Simulation summary

* AuCs₂SbI₆ [P4/mmm]: revTPSS (remark: doubtful) DOS near EF (about ±0.2 eV) 0.162 states/eV per atom
* cubic perovskite RuSrO₃: SCAN DOS near EF (about ±0.2 eV) 0.233 states/eV per atom, spin polarisation of the electronic states near the Fermi level -79.58 %